DFT results

Si10As5Te50S35 glass (at.%) / r²SCAN+rVV10 (remark: a learned potential made the glass; the alloy has partly unmixed) / relative permittivity ε_r (static): 23.8
Al2O3–B2O3–GeO2 glass (57.8 mol% Al2O3, 14.7 mol% B2O3, 27.6 mol% GeO2) / DFT (r2SCAN) (remark: a learned potential made the glass) / DC dielectric constant: 8.343
amorphous Al42Zr26Si25Ti7 oxide / DFT (r2SCAN) (remark: a learned potential made the glass) / DC dielectric constant: 10.075
B35H28Si37 glass (ρ = 2.081 g/cm³) / DFT (r2SCAN) (remark: a learned potential made the glass) / DC dielectric constant: 12.474
Al2O3–Y2O3–Ta2O5 glass (59 mol% Al2O3, 22 mol% Y2O3, 19 mol% Ta2O5) / DFT (r2SCAN) (remark: a learned potential made the glass) / DC dielectric constant: 13.138
Ge22Te46Se32 glass (at.%) / r²SCAN+rVV10 (remark: a learned potential made the glass) / relative permittivity ε_r (static): 20.4
Al0.57Hf0.43O0.69N0.69 glass / DFT (r2SCAN) (remark: a learned potential made the glass) / DC dielectric constant: 17.023
SiO2–BaO–B2O3 glass (73.8 mol% SiO2, 23.6 mol% BaO, 2.6 mol% B2O3) / DFT (r2SCAN) (remark: a learned potential made the glass) / DC dielectric constant: 6.846
Ge38Te28Se34 glass (at.%) / DFT (r2SCAN) (remark: a learned potential made the glass) / DC dielectric constant: 17.346
Si0.71Ca0.29O0.78N0.62 glass / DFT (r2SCAN) (remark: a learned potential made the glass) / DC dielectric constant: 8.697
Si0.74Ca0.26O0.96N0.52 glass / DFT (r2SCAN) (remark: a learned potential made the glass) / DC dielectric constant: 7.841
SnO2–Ga2O3–GeO2 glass (80 mol% SnO2, 14.3 mol% Ga2O3, 5.7 mol% GeO2) / DFT (r2SCAN) (remark: a learned potential made the glass) / DC dielectric constant: 13.228
amorphous Ti44Sc31Ta25 oxide / DFT (r2SCAN) (remark: a learned potential made the glass) / DC dielectric constant: 24.472
SiO2–La2O3 glass (96.9 mol% SiO2, 3.1 mol% La2O3) / DFT (r2SCAN) (remark: a learned potential made the glass) / DC dielectric constant: 4.270
SiO2–Na2O–B2O3 glass (74.2 mol% SiO2, 20.8 mol% Na2O, 5 mol% B2O3) / DFT (r2SCAN) (remark: a learned potential made the glass) / DC dielectric constant: 5.270
amorphous Al75Si25 oxynitride with 17% N / DFT (r2SCAN) (remark: a learned potential made the glass) / DC dielectric constant: 8.417